First-principles data

Task: estimate the DFT-LDA result for HfMoCN (space group P3m1).
Answer: formation energy -0.85 eV/atom

Task: estimate the DFT (PBEsol) result for a neutral As-on-Ge antisite defect (As_{Ge}) in BeGePAs (space group R3m) (supercell of 28 atoms).
Answer: mean outward shift of the defect site's first shell of neighbours 0.056 Å and largest shift of a host atom 0.063 Å